Computed values

## Ag at the Σ5 (210)/[001] symmetric tilt GB in body-centred cubic Mo, one segregated atom for every 0.89 nm² of boundary
RPBE results
remark: the same calculation in r2SCAN missed its lab check
ΔE_seg for the most stable segregation site, bulk Mo substitutional reference (negative = attractive): -1.14 eV